{"compound": "CoFe3Mo4O16", "space_group": "Cm", "method": "r²SCAN+U", "calculated band gap Eg [eV]": 1.9}
{"compound": "Na2InBi", "space_group": "P4/mmm", "method": "r2SCAN meta-GGA", "calculated band gap Eg [eV]": 0.0}
{"compound": "SmPdTl", "space_group": "P-62m", "method": "DFT (PBEsol)", "remark": "4f levels left out", "calculated band gap Eg [eV]": 0.0}
{"compound": "O10Pb2S5", "space_group": "#5", "method": "DFT (PBE)", "calculated band gap Eg [eV]": 3.1}
{"compound": "KMnO2", "space_group": "#59", "method": "HSE06 hybrid DFT", "calculated band gap Eg [eV]": 4.1}
{"compound": "PtSSi", "space_group": "#4", "method": "r²SCANh", "calculated band gap Eg [eV]": 1.7}
{"compound": "Cs3KS4Si", "space_group": "#4", "system": "nonmagnetic calculation", "method": "DFT (PBE)", "calculated band gap Eg [eV]": 2.5}
{"compound": "AgCsF5", "space_group": "#4", "method": "r²SCAN+rVV10", "calculated band gap Eg [eV]": 1.0}
{"compound": "GeIrZn", "space_group": "#62", "method": "r2SCAN meta-GGA", "calculated band gap Eg [eV]": 0.0}
{"compound": "B2Cd2O5", "space_group": "#5", "method": "HSE06 hybrid DFT", "calculated band gap Eg [eV]": 4.0}
{"compound": "1T-PtS2", "space_group": "#164", "method": "HSE06 with spin-orbit coupling", "calculated band gap Eg [eV]": 1.4, "measured": "band gap = 0.95 eV (layer-type structure)"}
{"compound": "rorisite (CaClF)", "method": "r²SCAN0", "calculated band gap Eg [eV]": 8.4}